Simulation summary

[rVV10] heazlewoodite-type Ni3Se2: DOS within ~0.2 eV of EF = 0.427 states/eV per atom
[MS-PBEl] IrCo3Te8 (C2/m), 2D form, 2-layer: DOS within ~0.2 eV of EF = 0.423 states/eV per atom